Simulation summary

r²SCAN+rVV10 predicts that an isolated slab of 6 cation layers cleaved from bulk rutile GeO2 (P42/mnm) along the (110) plane (2×1 cell, bare, 2 Y on Ge sites and 1 O vacancy per 36 Å² cell, dopants in the middle layers) (remark: not checked against measurements) has a solution energy (taking up bixbyite Y2O3 and giving off rutile GeO2) of 1.415 eV per Y and a magnitude of the change on doping in the vacuum-level step of 0.45 eV.
HSE06 gives Ga on Si's site next to Si on C's site in 4H-SiC in P63mc (4H polytype, charge 0, spin 1/2, on the hexagonal site of Si and the quasi-cubic site of C, about Cs symmetry, nucleus: C with 3 Si at 1.86 to 1.87 Å and 1 Ga at 1.96 Å, 3.21 Å from the atom with the most spin, mean of 2 alike) an isotropic ¹³C hyperfine coupling a of 11.9 MHz, an axial ¹³C hyperfine coupling b (A∥ = a + 2b) of 7.70 MHz, a net spin on the atom (in its Voronoi cell) of 0.070 electrons, a net s spin on the atom (in its PAW sphere) of 0.003 electrons and a net p spin on the atom (in its PAW sphere) of 0.040 electrons.
binary-encounter-Bethe (BEB) theory on G0W0 levels//ωB97X-D3(BJ) gives gaseous MoCl5(hmds) (name: (bis(trimethylsilyl)amido)pentachloromolybdenum) (remark: not checked against measurements) an electron-impact ionization rate coefficient (Maxwellian electrons, kT = 2 eV) of 1.2e-15 m³/s, an electron-impact ionization rate coefficient (Maxwellian electrons, kT = 3 eV) of 1.1e-14 m³/s, an electron-impact ionization rate coefficient (Maxwellian electrons, kT = 5 eV) of 7.2e-14 m³/s and an electron-impact ionization rate coefficient (Maxwellian electrons, kT = 10 eV) of 3.7e-13 m³/s.
PBEsol ΔSCF on r²SCAN+rVV10 geometries predicts that a C atom (in C5H9O2; bonded to 3 H and C; one of 2 alike) of reacted acetylacetone (enol) (turned into C5H9O2 (with H from the slab, on Si)) on hydrogen-passivated Si0.5Ge0.5(100)-2×1 surface (one H on each dimer atom) (coverage = 0.82/nm2) (remark: not checked against measurements; one random arrangement of the alloy; other products may be lower) has a core-level C 1s binding-energy shift (relative to C bonded to 3 H and C in gaseous Hacac, a mean over 2 such atoms) of -1.82 eV.
r2SCAN gives a Ga atom (bonded to 4 O; 2.69 Å from the defect) at interstitial H (charge -1; as a hydroxyl; nearest metals Ga at 2.3 Å, Ga at 2.4 Å, Ga at 2.6 Å, Ga at 2.7 Å and Ga at 2.8 Å) in a-In–Ga–Zn–O with cation ratio In:Ga:Zn = 1:4:1 (remark: not checked against measurements; a learned potential made the glass; metals trap two of the electrons, and in HSE06 such forms are almost never as stable as charge +1; includes a lasting rearrangement of the glass; without the cell's charged background, about 0.2 eV higher per unit of positive charge; with the core hole its sign may differ) an initial-state Ga 1s binding-energy shift (relative to its element's mean in the defect-free film) of 0.18 eV and an initial-state Ga 1s binding-energy shift (relative to the same atom without the defect) of -0.07 eV.
harmonic transition-state theory on r²SCAN+rVV10//rev-vdW-DF2 predicts that the surface reaction Si2Cl6* → SiCl2SiCl3* + Cl* on silicon-terminated CoSi2(111) precovered with 1.3 iPr-amd/nm² (1.49 nm² cell, iPr-amd: N,N'-diisopropylacetamidinate) (remark: the same calculation in rev-vdW-DF2 missed its lab check on clean surfaces' barriers; may be too fast, as any rise to the separated fragments isn't counted) has a log10 of the forward rate constant in s⁻¹ (200 °C) of 5.7, a log10 of the forward rate constant in s⁻¹ (300 °C) of 6.9, a log10 of the forward rate constant in s⁻¹ (400 °C) of 7.7 and a log10 of the reaction probability per collision from the gas (300 °C, if the layer doesn't block it) of -5.7.
rev-vdW-DF2 gives the band of the bend of OH bonded to two Hf (the 3rd highest in wavenumber of 3 such; one mode per cell) at the reacting site after the step O-H* + HfBr4 → O-HfBr3* + HBr on hydroxylated m-HfO2(-111) (2.3 terminal OH and 2.3 μ-OH per nm²) (lateral cell size 1.3 nm²) (remark: not checked against measurements; the product may have lower forms) an infrared intensity (per cell, field normal to the surface) of 62 km/mol.
HSE06-D3(BJ)//r²SCAN+rVV10 gives the reaction Zr(PEt3)* + PEt3(g) → Zr(PEt3)2* at the added Zr atom (originally bonded to 6 F) on β-ZrF4(100) with one added ZrF4 unit (lateral cell area of 1.54 nm²) (remark: not checked against measurements; a state may be metastable; crowded by its periodic images) a reaction energy of the ligand's uptake of -1.37 eV.
HSE06 on r²SCAN geometries gives an O atom (bonded to 3 In; 3.91 Å from the defect) at an O vacancy with one H 2.9 Å away (charge -1; as H on metal; the missing O was bonded to 2 In and 2 Ga; the metals nearest to the vacant site are Zn at 0.9 Å, In at 2.2 Å, In at 2.4 Å, Ga at 2.6 Å and Zn at 3.4 Å) in amorphous In-Ga-Zn oxide (In:Ga:Zn = 2:3:1) (remark: such values missed their lab check; a learned potential made the glass; metals trap two of the electrons, and in HSE06 such forms are almost never as stable as charge +1) a quadrupole coupling C_Q of ¹⁷O of 4.80 MHz.
rev-vdW-DF2 predicts that Hacac adsorbed on Al/Cu-terminated θ-CuAl2(101) (Hacac: acetylacetone (enol)) has a zero-point energy change on adsorption of -0.02 eV, a net Bader charge on the adsorbate of -1.74 e, a work function change on adsorption (one adsorbate per 1.41 nm²) of -0.65 eV and a highest harmonic wavenumber of the adsorbate of 3507 cm-1.
HISS gives an O-vacancy–2F complex near the interface of a Si4O5N2 overlayer on Si(001) (1.5 Å into the a-Si4O5N2 from interface 1) (remark: one site in one model; not checked against measurements) a passivation reaction energy (negative if exothermic) exchanging atoms with F2 molecules (Fermi level at mid-gap of Si) of -8.91 eV and a passivation reaction energy (negative if exothermic) from 2 HF, releasing H2 (Fermi level at mid-gap of Si) of -2.83 eV.
PBEsol ΔSCF on r²SCAN+rVV10 geometries gives a Zr atom (in Cl3Zr; bonded to 3 Cl, and to 2 O of the surface) of the adsorbed product of the step O-H* + ZrCl4 → O-ZrCl3* + HCl on Ge(100)-(2×1):H,OH with one of each on every dimer and all OH along the same edge of the row (coverage = 0.78/nm2) (remark: its lab check passed, but had no case like this; its calibration, in a metal, may not carry over; the product may have lower forms; less sure, as electrons probably drifted into a level that the hole pulls down; less sure for a transition metal in a compound) a core-level Zr 3d5/2 binding energy (from the vacuum level of the adsorbate-free surface, calibrated to one measured line) of 186.06 eV.
optB88-vdW//rev-vdW-DF2 gives Si2H6 adsorbed on Ni/Si-terminated NiSi(010) (axes b < a < c) (remark: the same calculation in rev-vdW-DF2 missed its lab check; an adsorbate has partly split) an adsorption energy (negative if bound) of -1.39 eV and a formation energy (against SiH4(g) and H2(g)) of -1.26 eV.
HSE06 gives the O-vacancy pair (O_{As}–V_{Ga}) in cubic AsGa (spin state with total moment 1 μB for defect charge -1 and 0 μB for defect charge -2) a transition level above valence band (-1/-2) of 0.49 eV and a transition level below conduction band (-1/-2) of 0.86 eV.
r2SCAN gives a Mo substitutional on Ir in AlIr in Pm-3m a Bader charge of Mo of -1.86 e, a magnetic moment of Mo of 0 μB, a relaxation volume of 1.5 Å³, a shortest Mo-Al distance of 2.56 Å and a shortest Mo-Ir distance of 3.05 Å.
r²SCAN+rVV10 gives one triplet O2 molecule in amorphous Zr2Al2O7 (at one cell's lowest site, centred 0.97 Å from the nearest atom of the undisturbed glass, closest contact O to Al 2.00 Å, at rest) (remark: a learned potential made the glass; bonds of the glass change; the search can miss sites where the gas takes an electron or reacts) a Bader charge of the molecule of -0.26 e, a share of the free molecule's spin that stays on it of 0.88, a bond length in the molecule of 1.236 Å, a largest displacement of an atom of the glass of 1.92 Å, a strain energy of the glass of 0.64 eV and a strain energy that stays once the gas is removed of 0.13 eV.